Calculated properties

DD-RSH-CAM predicts that Mo substituting for Nb in RbB2NbO6 (Pmn21) (1 in 4) has a computed energy gap between occupied and unoccupied states of 4.566 eV, a net spin magnetisation per cell of 1 μB and a highest spin magnetic moment among all atomic sites of 0.934 μB.

DFT (r2SCAN) predicts that Co on the Pd site (CoPd) in BaLaPd$_{2}$Ga$_{2}$ (P$\bar{3}$m1, trigonal) (1 in 8) has a density of states within about 0.4 eV of the Fermi energy of 0.773 states/eV per atom.

PBEsol+SOC predicts that Zr on the In site (ZrIn) in tetragonal silver indium sulfide (25% Zr) (remark: doubtful: the moment doesn't fit the electron count, so bands are partly filled on this k-mesh) has a net spin magnetisation per cell of 0.624 μB, a highest spin magnetic moment among all atomic sites of 0.285 μB and a maximum absolute local orbital moment of 0.025 μB.

hybrid DFT (HSE06) predicts that Ge on the Ga site (GeGa) (site 1 of 3) in La$_{2}$Rh$_{3}$PdGa$_{4}$ (C222, orthorhombic) (1 in 12) has a density of states within about 0.4 eV of the Fermi energy of 0.506 states/eV per atom.

hybrid DFT (HSE06) predicts that Hf on the Ti site (HfTi) in K$_{2}$CdTiO$_{4}$ (I$\bar{4}$, tetragonal) (1 in 4) has a computed largest E$_{g}$ near the Fermi energy of 4.385 eV and a computed energy gap between occupied and unoccupied states of 4.385 eV.

PET-OMat-S (machine-learned potential) predicts that plutonium dodecaboride (Fm$\bar{3}$m, cubic) has a formation enthalpy of -0.23 eV/atom.

r²SCAN+rVV10+SOC predicts that MgPb$_{2}$SSe$_{2}$ (P3m1, trigonal) has a harmonic average of the effective mass of holes over crystal directions of 0.174 mₑ.

r²SCAN+SOC gives the (0 0 1) surface plane of Ta$_{3}$Al$_{2}$C (P4$_{1}$32, cubic) (5.3 Å film) an E$_{surf}$ of 2.98 J/m².

DFT (PBEsol) predicts that Nb$_{3}$Mo$_{2}$Co (P4/mmm, tetragonal) has a density of states within about 0.4 eV of the Fermi energy of 0.916 states/eV per atom.

DFT (r2SCAN) predicts that W on the Al site ($\mathrm{W_{Al}}$) (site 2 of 2) in D022 vanadium trialuminide (6.67% W) has a lattice parameter a of 3.787 Å, a length of lattice vector c of 8.153 Å, an average distance from the dopant site to its 12 nearest neighbors of 2.719 Å and a ΔV/V (per-atom volumes) of 1.194 %.

DFT (PBEsol) gives the (0 1 0) surface plane of Cs$_{2}$AgNbS$_{4}$ (Fddd, orthorhombic) (10.6 Å film) a computed band-gap energy of 1.48 eV.

HSE12s gives the (1 1 0) surface plane of AgHS (Ama2, orthorhombic) (8.6 Å film) a computed band-gap energy of 2.84 eV.

r²SCAN+D3(BJ)-ATM predicts that the (1 0 0) surface plane of In$_{3}$Al$_{2}$AsSb$_{4}$ (I$\bar{4}$m2, tetragonal) (8.9 Å film) has an ionization potential of 4.77 eV.

BEEF-vdW gives a neutral H interstitial defect ($\mathrm{H_{i}}$) in MgIr$_{2}$In (P4/mmm, tetragonal) (32-atom cell) a density of states within about 0.4 eV of the Fermi energy of 0.299 states/eV per atom.

MACE-MPA-0 (machine-learned potential) predicts that a neutral vacant Zr site (VZr) (site 3 of 3) in HfZr$_{3}$NbN$_{5}$ (R3m, rhombohedral) (30-atom cell, from the pure elements) has an E$_{f}$ of 2.66 eV.

hybrid DFT (HSE06) gives the (11$\bar{2}$0) surface plane of SrNi$_{2}$F$_{6}$ (P$\bar{3}$1m, trigonal) (7.8 Å film) a total magnetic moment per atom of 0.44 μB per atom.